According to MACE-MPA-0 (machine-learned potential), LaInZnTeSe2 (space group Pm, no. 6) has a v_t (polycrystal) of 1.527 km s⁻¹ and a Debye temperature (elastic) of 157.0 K.
According to PBE0, ZrTi3Ni4Ge4 (space group P-43m) has a v_t (polycrystal) of 3.691 km s⁻¹ and a Debye temperature (elastic) of 493.2 K.
According to PET-OMat-S (machine-learned potential), Fe6Cr2MoMn3 (space group Immm, no. 71) has a v_t (polycrystal) of 2.944 km s⁻¹ and a Debye temperature (elastic) of 431.7 K.
At the SevenNet-0 (machine-learned potential) level, HfTi2Si3 (space group C2, no. 5) shows a v_t (polycrystal) of 3.033 km s⁻¹ and a Debye temperature (elastic) of 403.2 K.
At the r²SCAN level, CaAuMgZnGa (space group C2, no. 5) shows a v_t (polycrystal) of 1.840 km s⁻¹ and a Debye temperature (elastic) of 224.6 K.
According to PET-OMat-S (machine-learned potential), Zr4Pd3PtIn8 (space group I4/mmm, no. 139) has a v_t (polycrystal) of 1.991 km s⁻¹ and a Debye temperature (elastic) of 244.9 K.
According to EAM (force field), Ni3AlAg2Cu9 (space group Cm, no. 8) has a v_t (polycrystal) of 1.784 km s⁻¹ and a Debye temperature (elastic) of 255.7 K.
At the LDA level, Ag2SiS3 (space group Cmc2_1, no. 36) shows a v_t (polycrystal) of 2.016 km s⁻¹ and a Debye temperature (elastic) of 249.9 K.
According to GGA-PBEsol, Co3AuSn2 (space group P-3m1) has a v_t (polycrystal) of 2.146 km s⁻¹ and a Debye temperature (elastic) of 296.0 K.
According to PET-OMat-S (machine-learned potential), Ca4Ir4RuAu3 (space group P2/m, no. 10) has a v_t (polycrystal) of 1.989 km s⁻¹ and a Debye temperature (elastic) of 247.8 K.
According to PET-OMAD-S (machine-learned potential), Tl3In5Te4 (space group P3m1, no. 156) has a v_t (polycrystal) of 1.288 km s⁻¹ and a Debye temperature (elastic) of 136.2 K.
At the PET-OMat-S (machine-learned potential) level, Fe9Al2In10 (space group C2, no. 5) shows a v_t (polycrystal) of 2.295 km s⁻¹ and a Debye temperature (elastic) of 295.1 K.
According to MACE-MPA-0 (machine-learned potential), Hf4Pd2AgAu5 (space group I4mm, no. 107) has a v_t (polycrystal) of 1.663 km s⁻¹ and a Debye temperature (elastic) of 212.3 K.
According to MACE-MPA-0 (machine-learned potential), PdInPb (space group Ima2) has a v_t (polycrystal) of 1.374 km s⁻¹ and a Debye temperature (elastic) of 162.9 K.
At the PET-OMat-S (machine-learned potential) level, ZrTi7Au2Ag2 (space group I4mm, no. 107) shows a v_t (polycrystal) of 2.365 km s⁻¹ and a Debye temperature (elastic) of 302.0 K.
According to MACE-MPA-0 (machine-learned potential), Sc8SnBi3 (space group I4mm) has a v_t (polycrystal) of 2.187 km s⁻¹ and a Debye temperature (elastic) of 249.6 K.